First-principles data

At the r2SCAN+D3(BJ) level, F substituting for O in Ca4OCl6 [P63mc] (1 in 4) shows a substitutional energy of 2.06 eV.
At the N12-SX level, a (10-10) slab of CdPb2Te3 [P-3m1] (slab thickness = 11.6 Å) shows a computed smallest valence-to-conduction band gap at the same k-point of 1.283 eV.
According to DFT-HSE06, Al4Pt4Ba [I4/m] has an electronic density of states near the Fermi level (within about 0.2 eV) of 0.287 states/eV per atom.
At the DFT (LDA) level, neutral antisite chromium on the thallium sublattice in CrTlF6 [R-3] (32-atom host supercell, chemical potentials taken from the elemental phases) (remark: doubtful: it includes the strain energy of another functional's geometry) shows an E_f of -2.48 eV.
According to PET-OMAD-S (machine-learned potential), stannite Zn2CuGaSe4 [I-42m] has an average volume per atom of 21.9 Å³/atom.
At the DFT-PBEsol level, a neutral indium vacancy (site 4 of 4) in ordered In0.5Ga0.125Al0.375P [Pm] (32-atom host supercell, chemical potentials taken from the elemental phases) (remark: doubtful) shows an E_f of 3.76 eV.
At the r2SCAN+D3(BJ)-ATM level, strontium replacing calcium in Al2Ca2O5 [Ima2] (1 of 8 replaced) shows a substitutional energy of 0.54 eV.
At the MACE-MPA-0 (machine-learned potential) level, nickel replacing chromium in Cr2PdTe4 [I41/amd] (1 of 8 replaced) shows a substitutional energy of 0.26 eV.